First-principles data

## ZrInAl2 (space group P4/mmm, No. 123)
HSE06 results
N(E) within ~0.2 eV of E_F: 0.465 states/eV per atom
Hill shear modulus: 46.54 GPa
E_VRH: 120.6 GPa
elastic stiffness constant C11: 144.7 GPa
elastic stiffness constant C12: 94.50 GPa
elastic stiffness constant C13: 58.22 GPa

## PdPtNi2GeSi (space group P4mm, No. 99)
GGA-PBEsol results
N(E) within ~0.2 eV of E_F: 0.174 states/eV per atom
Hill shear modulus: 66.38 GPa
E_VRH: 180.1 GPa
elastic stiffness constant C11: 263.2 GPa
elastic stiffness constant C12: 185.3 GPa
elastic stiffness constant C13: 160.2 GPa

## TaVMoS6 (space group P3m1, No. 156)
rVV10+SOC results
N(E) within ~0.2 eV of E_F: 0.421 states/eV per atom
largest local magnetic moment (spin contribution): 0.841 μB
maximum on-site orbital magnetic moment (absolute value): 0.001 μB

## ScSi2 (space group Cmcm, No. 63)
OFR2 results
N(E) within ~0.2 eV of E_F: 0.381 states/eV per atom